Simulation summary

When Ir on Ti's site in rutile TiO2 (space group P42/mnm) (charge +1, spin 1, about D2h symmetry, nucleus: O with 3 Ti at 1.94 to 1.98 Å, 3.56 Å from the atom with the most spin, mean of 4 alike) is calculated with DFT-HSE06, the isotropic ¹⁷O hyperfine constant A_iso is -0.78 MHz, the axial component of the ¹⁷O hyperfine tensor, (A∥ − A_iso)/2 is -0.37 MHz, the oxygen-17 quadrupole coupling constant (QCC) is 1.78 MHz, the EFG asymmetry parameter η is 0.78, the net spin within the atom's Voronoi cell is 0.006 electrons and the site-projected net spin of p character (PAW sphere) is 0.006 electrons.
We ran DD-PBE0 on HSE06 geometries on Rh at an interstitial site (Rhᵢ) in monoclinic HfO₂ (space group P2₁/c) (charge 0, spin 1/2, about C1 symmetry, nucleus: O with 3 Hf at 2.10 to 2.14 Å and 1 Rh at 2.22 Å, 2.22 Å from the atom with the most spin) (remark: this charge is never the stable one) and found that its isotropic ¹⁷O hyperfine constant A_iso is -50.3 MHz, its axial component of the ¹⁷O hyperfine tensor, (A∥ − A_iso)/2 is -9.51 MHz and its net spin within the atom's Voronoi cell is 0.058 electrons.
When Ca on Y's site next to F on O's site in cubic Y2O3 (space group Ia-3) (charge +1, spin 1/2, on the Y site with 6 O at a mean 2.28 Å, about C1 symmetry, nucleus: O with 4 Y at 2.22 to 2.38 Å, 2.97 Å from the atom with the most spin) is calculated with r2SCAN on HSE06 geometries (remark: in a test radical the isotropic part was over 25% off the all-electron value), the isotropic ¹⁷O hyperfine constant A_iso is -11.6 MHz and the axial component of the ¹⁷O hyperfine tensor, (A∥ − A_iso)/2 is -12.3 MHz.
When the Si-Si pair (SiAl–SiAl) in alpha-Al₂O₃ (charge +1, spin 1/2, about C1 symmetry, nucleus: O with 1 Si at 1.73 Å and 3 Al at 1.89 to 2.07 Å, 1.73 Å from the atom with the most spin) is calculated with DFT-HSE06 (remark: this charge is never the stable one), the isotropic ¹⁷O hyperfine constant A_iso is -92.8 MHz, the axial component of the ¹⁷O hyperfine tensor, (A∥ − A_iso)/2 is -8.06 MHz, the net spin within the atom's Voronoi cell is 0.053 electrons, the s-orbital spin population in the atom's PAW sphere is 0.010 electrons and the site-projected net spin of p character (PAW sphere) is 0.034 electrons.